{"compound": "amorphous HfO2 with 6.7×10¹⁴ OH/cm²", "system": "reaction O-[C3H9Si]* + Y(MeCp)3 → O-Y(MeCp)2* + [C3H9Si]MeCp (Y(MeCp)3 = tris(methylcyclopentadienyl)yttrium) at a full inhibitor layer of (dimethylamino)trimethylsilane (bound by SiMe3(NMe2) + H* → SiC3H9* + C2H7N; 2.5 per nm²), less one molecule per cell,, 1.19 nm² cell, gas at 10 Pa", "method": "transition-state theory on rev-vdW-DF2//r²SCAN+rVV10", "remark": "not checked against measurements; a higher saddle may lie on the way; a spectator ligand has slipped on or left its metal; one patch of a glass that a learned potential made; with estimated vibrations", "log10 of the net rate per site in s⁻¹, ignoring competing reactions (150 °C)": -34.5, "log10 of the net rate per site in s⁻¹, ignoring competing reactions (250 °C)": -28.6, "log10 of the net rate per site in s⁻¹, ignoring competing reactions (350 °C)": -24.6}
{"compound": "clean ruthenium (0001) surface", "system": "reaction Hf(NMe2)4 → Hf(NMe2)3* + NMe2* (Hf(NMe2)4 = tetrakis(dimethylamido)hafnium) at a full inhibitor layer of butyltrihydroxysilane (bound by Si(nBu)(OH)3 → SiC4H11O3* + ½ H2; 5.1 per nm²), 1.57 nm² cell, gas at 10 Pa", "method": "transition-state theory on optB88-vdW//r²SCAN+rVV10", "remark": "not checked against measurements; a surface atom is drawn up, over an unknown barrier; from a constrained structure, not a true saddle; includes a rearrangement of the surface; its electronic state is in doubt; the final products' energy is unknown; the inhibitors move aside, over an unknown barrier; with estimated vibrations", "log10 of the net rate per site in s⁻¹, ignoring competing reactions (150 °C)": -74.2, "log10 of the net rate per site in s⁻¹, ignoring competing reactions (250 °C)": -61.3, "log10 of the net rate per site in s⁻¹, ignoring competing reactions (350 °C)": -52.5}
{"compound": "methylated amorphous SiO2 (a model of SiOCH), with 2.8 Si-CH3 and 1.4 OH per nm²", "system": "reaction O-[C3H9Si]* + AlH3(NMe3) → O-AlH2(NMe3)* + [C3H9Si]H (AlH3(NMe3) = trihydrido(trimethylamine)aluminium) at a full inhibitor layer of (dimethylamino)trimethylsilane (bound by SiMe3(NMe2) + H* → SiC3H9* + C2H7N; 0.7 per nm²), 1.45 nm² cell, gas at 10 Pa", "method": "transition-state theory on rev-vdW-DF2//r²SCAN+rVV10", "remark": "not checked against measurements; an unconfirmed saddle; one patch of a glass that a learned potential made; the slab may have a lower form; with estimated vibrations", "log10 of the net rate per site in s⁻¹, ignoring competing reactions (150 °C)": -7.8, "log10 of the net rate per site in s⁻¹, ignoring competing reactions (250 °C)": -6.7, "log10 of the net rate per site in s⁻¹, ignoring competing reactions (350 °C)": -5.9}
{"compound": "clean tungsten (110) surface", "system": "reaction C4H11Si* → C4H9* + H2Si* at a full inhibitor layer of butylsilane (bound by SiH3(nBu) → SiC4H11* + ½ H2; 4.7 per nm²), 1.48 nm² cell", "method": "transition-state theory on r²SCAN+rVV10", "remark": "this method missed its lab check on layers' densities and losses; a higher saddle may lie on the way; the product can fall back, so it assumes a further step that takes 1 s; the products may lie far above their lowest places; with estimated vibrations", "log10 of the net rate per site in s⁻¹, ignoring competing reactions (150 °C)": -20.2, "log10 of the net rate per site in s⁻¹, ignoring competing reactions (250 °C)": -16.4, "log10 of the net rate per site in s⁻¹, ignoring competing reactions (350 °C)": -13.8, "log10 of the net rate per site in s⁻¹, ignoring competing reactions (450 °C)": -11.9}
{"compound": "clean copper (111) surface", "system": "reaction TiBr4 → TiBr3* + Br* at a full inhibitor layer of aniline (bound by aniline → C6H6N* + ½ H2; 5.4 per nm²), less one molecule per cell,, 1.48 nm² cell, gas at 10 Pa", "method": "transition-state theory on r²SCAN+rVV10", "remark": "not checked against measurements; an inhibitor lifts off the surface, over an unknown barrier; from a constrained structure, not a true saddle; includes a rearrangement of the surface; the inhibitors move aside, over an unknown barrier; the product can fall back, so it assumes a further step that takes 1 s; the top may be a constrained point on the way into the layer; with estimated vibrations", "log10 of the net rate per site in s⁻¹, ignoring competing reactions (250 °C)": -10.6, "log10 of the net rate per site in s⁻¹, ignoring competing reactions (400 °C)": -11.0, "log10 of the net rate per site in s⁻¹, ignoring competing reactions (550 °C)": -11.2}
{"compound": "bare cubic TaN(100), distorted", "system": "reaction [C4H9O3P]H* + MoCl5 → [C4H9O3P]MoCl4* + HCl at a full inhibitor layer of butylphosphonic acid (bound by BuPO3H2 → PC4H10O3* + ½ H2; 5.2 per nm²), 1.54 nm² cell, gas at 10 Pa", "method": "transition-state theory on optB88-vdW//r²SCAN+rVV10", "remark": "not checked against measurements; each molecule is taken to wait as the bound ion; its electronic state is in doubt; the adsorbed precursor is ionized, so this holds only at about one per cell; the ideal slab's distortion is peculiar to this cell; with estimated vibrations", "log10 of the net rate per site in s⁻¹, ignoring competing reactions (250 °C)": -17.8, "log10 of the net rate per site in s⁻¹, ignoring competing reactions (400 °C)": -11.6, "log10 of the net rate per site in s⁻¹, ignoring competing reactions (550 °C)": -9.0}
{"compound": "amorphous Si3N4 with 4.3 NH2 and 4.3 NH per nm², carrying the product of RuCpEt(CO)2 → RuC9H10O2* (with new covalent bonds)", "system": "reaction Ru(C5H5)Et(CO)2* + H2 → RuH(C5H5)(CO)2* + C2H6, 1.16 nm² cell, gas at 10 Pa", "method": "transition-state theory on ωB97M-V//r²SCAN+rVV10", "remark": "not checked against measurements; a higher saddle may lie on the way; an approximate top, which may be no true saddle; its edge-sharing tetrahedra may be unusually reactive; one patch of a glass that a learned potential made; the adsorbed and transition states count from slightly different forms of the surface; the reference surface relaxed to a lower form; the slab has a lower form; with estimated vibrations", "log10 of the net rate per site in s⁻¹, ignoring competing reactions (150 °C)": -21.2, "log10 of the net rate per site in s⁻¹, ignoring competing reactions (250 °C)": -16.7, "log10 of the net rate per site in s⁻¹, ignoring competing reactions (350 °C)": -13.6, "log10 of the net rate per site in s⁻¹, ignoring competing reactions (450 °C)": -11.4}
{"compound": "amorphous Al2O3 bearing 7.2 fluorine atoms per square nanometer", "system": "reaction Hf(MeCp)2Me(OMe) → Hf(MeCp)2(OMe)* + Me* (Hf(MeCp)2Me(OMe) = methoxo(methyl)bis(methylcyclopentadienyl)hafnium), 2.22 nm² cell, gas at 10 Pa", "method": "transition-state theory on ωB97M-V//r²SCAN+rVV10", "remark": "r2SCAN+rVV10 missed its lab check on sticking probabilities; a lower path may exist; a structure isn't fully relaxed; one patch of a glass that a learned potential made; the product can fall back, so it assumes a further step that takes 1 s; the slab has a lower form; with estimated vibrations", "log10 of the net rate per site in s⁻¹, ignoring competing reactions (150 °C)": -10.8, "log10 of the net rate per site in s⁻¹, ignoring competing reactions (250 °C)": -8.7, "log10 of the net rate per site in s⁻¹, ignoring competing reactions (350 °C)": -7.3, "log10 of the net rate per site in s⁻¹, ignoring competing reactions (450 °C)": -7.4}
{"compound": "bare TiN(100) slab", "system": "reaction ZnEt2 → ZnEt* + Et* (ZnEt2 = diethylzinc) at a full inhibitor layer of aniline (bound by aniline → C6H6N* + ½ H2; 4.5 per nm²), less one molecule per cell,, 1.78 nm² cell, gas at 10 Pa", "method": "transition-state theory on rev-vdW-DF2//r²SCAN+rVV10", "remark": "not checked against measurements; its electronic state is in doubt; the product can fall back, so it assumes a further step that takes 1 s; with estimated vibrations", "log10 of the net rate per site in s⁻¹, ignoring competing reactions (150 °C)": -7.9, "log10 of the net rate per site in s⁻¹, ignoring competing reactions (250 °C)": -9.0, "log10 of the net rate per site in s⁻¹, ignoring competing reactions (350 °C)": -9.7}
{"compound": "Mo(110) with a (2×1) overlayer of 0.5 ML O in threefold hollow sites", "system": "reaction MoCl5 → MoCl4* + Cl* at a full inhibitor layer of butanethiol (bound by BuSH → C4H9S* + ½ H2; 5.0 per nm²), 1.82 nm² cell, gas at 10 Pa", "method": "transition-state theory on rev-vdW-DF2//r²SCAN+rVV10", "remark": "not checked against measurements; each molecule is taken to wait as the bound ion; from a constrained structure, not a true saddle; includes a rearrangement of the surface; the adsorbed precursor is ionized, so this holds only at about one per cell; the product can fall back, so it assumes a further step that takes 1 s; with estimated vibrations", "log10 of the net rate per site in s⁻¹, ignoring competing reactions (250 °C)": -15.4, "log10 of the net rate per site in s⁻¹, ignoring competing reactions (400 °C)": -12.2, "log10 of the net rate per site in s⁻¹, ignoring competing reactions (550 °C)": -11.7}